Calculated properties

- rhombohedral Nb3VS8 [No. 166]: r2SCAN+rVV10 elastic stiffness C11 145 GPa, elastic stiffness C12 23.2 GPa, elastic stiffness C13 11.6 GPa, elastic stiffness C33 47.3 GPa, elastic stiffness C44 6.4 GPa, elastic stiffness C14 -0.3 GPa
- orthorhombic AgInSe2: r2SCAN+rVV10 elastic stiffness C44 11.6 GPa, elastic stiffness C55 10.1 GPa, elastic stiffness C66 11.9 GPa